Computed values

r²SCANh run on Y2TlTe [Cmcm], elements: metals finished: energy of the cheapest swap of two unlike atoms = 0.63 eV
r2SCAN meta-GGA run on MgGa2SiN4 [I-42m] finished: energy of the cheapest swap of two unlike atoms = 0.53 eV
r2SCAN meta-GGA run on LiIrAl2 [Fm-3m] finished: energy of the cheapest swap of two unlike atoms = 1.56 eV
r2SCAN meta-GGA run on ThAs2 (thorium diarsenide) [Pnma] finished: energy of the cheapest swap of two unlike atoms = 3.90 eV
r2SCAN meta-GGA run on ThGe2 (thorium digermanide) [Cmcm] finished: energy of the cheapest swap of two unlike atoms = 2.94 eV
r²SCAN+rVV10 run on La3TlO [Pm-3m] finished: energy of the cheapest swap of two unlike atoms = 3.64 eV
HSE06 hybrid DFT run on SrCu2GeS4 [P3221] (remark: another defect is cheaper) finished: energy of the cheapest swap of two unlike atoms = 2.25 eV
r²SCAN+rVV10 run on SrBe2As2 [I4/mmm] (remark: another defect is cheaper) finished: energy of the cheapest swap of two unlike atoms = 4.78 eV
r2SCAN meta-GGA run on Li5GaGe2O8 [P21], elements: metals finished: energy of the cheapest swap of two unlike atoms = -0.96 eV
r2SCAN meta-GGA run on HfZr2N4 [Cmcm], elements: metals finished: energy of the cheapest swap of two unlike atoms = -0.26 eV
r2SCAN meta-GGA run on PuGa4 [Imma] finished: energy of the cheapest swap of two unlike atoms = 2.18 eV
r2SCAN meta-GGA run on AuCdSb [F-43m] finished: energy of the cheapest swap of two unlike atoms = 0.34 eV
r2SCAN meta-GGA run on Ti2MnFe3 [P63/mmc] finished: energy of the cheapest swap of two unlike atoms = 0.06 eV
DFT (PBEsol) run on orthorhombic ZnGeN2 [Pna21], elements: metals finished: energy of the cheapest swap of two unlike atoms = 1.82 eV
r2SCAN meta-GGA run on TiNiSi-type MnCoGe finished: energy of the cheapest swap of two unlike atoms = 1.37 eV
r2SCAN meta-GGA run on La6FeSn2 [Fm-3m] (remark: another defect is cheaper) finished: energy of the cheapest swap of two unlike atoms = 2.51 eV
r2SCAN meta-GGA run on L12 FePd3 [Pm-3m] finished: energy of the cheapest swap of two unlike atoms = 0.27 eV
r2SCAN meta-GGA run on TiPdSi [Pnma] finished: energy of the cheapest swap of two unlike atoms = 2.31 eV
r2SCAN meta-GGA run on YbZn2As2 [P-3m1] finished: energy of the cheapest swap of two unlike atoms = 2.32 eV
r²SCAN+rVV10 run on CuCdInSe3 [I-42d], elements: metals finished: energy of the cheapest swap of two unlike atoms = 0.19 eV
r2SCAN meta-GGA run on Ti3SiN [Cmcm], elements: metals finished: energy of the cheapest swap of two unlike atoms = 5.31 eV
r²SCAN+rVV10 run on LiSnTe2 [R-3m], elements: metals finished: energy of the cheapest swap of two unlike atoms = 0.15 eV
r²SCAN+rVV10 run on BaSb2 [P21/m] finished: energy of the cheapest swap of two unlike atoms = 2.24 eV
r2SCAN meta-GGA run on CaAgP [P63/mmc], elements: metals (remark: another defect is cheaper) finished: energy of the cheapest swap of two unlike atoms = 2.65 eV